Calculated properties

Task: estimate the HLE16 result for the (100) facet of potassium tin bromide KSnBr3 (space group Cmcm) (film thickness 8.6 Å).
Answer: computed band gap 2.97 eV

Q: What does DFT-r2SCAN give for the (100) facet of intermetallic HfRhNiZn (space group I-4m2) (film thickness 8.1 Å)?
A: The computed band gap is 0.00 eV.

Task: estimate the DFT-r2SCAN result for the (100) facet of barium indium aluminum telluride BaInAlTe4 (space group P4/nbm) (film thickness 12.8 Å).
Answer: electron affinity 4.08 eV

Q: What does AM05 give for a neutral Nb vacancy (next to 12 Co, 1 Nb and 3 Ta) in TaNb2WCo8 (space group P3m1) (36-atom cell)?
A: The density of states within about 0.4 eV of the Fermi level is 1.471 states/eV per atom, the spin polarisation near the Fermi level is -10.71 %, the net spin moment of the cell is 14.52 μB and the largest spin moment on one atom is 0.860 μB.

Q: What does PET-OMat-S (machine-learned potential) give for intermetallic NiYb (space group Pnma) (remark: doubtful: it relaxed to a cell whose proportions differ from the given one's by over 8%)?
A: The volume is 18.8 Å³ per atom.

Q: What does r²SCAN+D3(BJ) give for the point defect S_{As} (next to 3 Sb) in As2 Bi1 Sb1 (space group R3m) (1/14 substitution)?
A: The lattice constant a is 4.021 Å, the lattice constant c is 23.80 Å, the mean distance from the doped site to its 3 nearest neighbours is 2.692 Å and the change in volume per atom is -1.110 %.

Task: estimate the MACE-MPA-0 (machine-learned potential) result for the neutral point defect V_{Ge} in ordered Sn0.125Ge0.25Si0.625 (space group I-42m) (vs. pure elements, 32 atoms/cell).
Answer: formation energy 2.54 eV

Q: What does DFT-HSE06 give for Cl substituting for O (site 2 of 3) in La2WO6 (space group P21/c) (4.17% Cl)?
A: The lattice constant a is 5.650 Å, the lattice constant b is 6.236 Å, the lattice constant c is 9.449 Å, the mean distance from the doped site to its nearest neighbour is 2.791 Å and the change in volume per atom is 1.701 %.

Task: estimate the HSEsol+SOC result for the (11-20) facet of ordered In0.5Al0.5P0.5Sb0.5 (space group R3m) (film thickness 4.2 Å).
Answer: computed band gap 2.16 eV

Task: estimate the DFT-PBEsol result for As substituting for O (next to 1 Ga and 1 Ta) in Ba4GaTaO8 (space group Cmmm) (1 in 24).
Answer: computed widest gap near the Fermi level 1.810 eV and computed gap between filled and empty levels 0.361 eV

Q: What does DFT-r2SCAN give for the (11-20) surface of KCrOsO6 (space group P312) (5.1 Å film) (remark: not the ground state)?
A: The magnetic moment is 0.11 μB per atom.

Task: estimate the DFT-PBEsol result for Ti substituting for Ta in MgTaNi2 (space group P4/mmm) (1 in 8).
Answer: substitution energy -0.62 eV